PET-OMat-S (machine-learned potential) gives TaNbC2 (P-6m2) (+1.6% biaxial strain in the (0001) plane) (remark: without LO-TO splitting) a highest zone-center phonon frequency of 656 cm⁻¹.
HSE06@PBE predicts that GeSi₂O₆ (C222) (-1.5% [001] uniaxial strain) has a computed smallest direct gap of 6.813 eV.